tetragonal TiH₂ was studied in DFT-LDA, where its N(E) within ~0.2 eV of EF equals 0.434 states/eV per atom.
hexagonal TiTaAlC (titanium tantalum aluminum carbide) (No. 186) was studied in DFT (PBE), where its N(E) within ~0.2 eV of EF equals 0.340 states/eV per atom.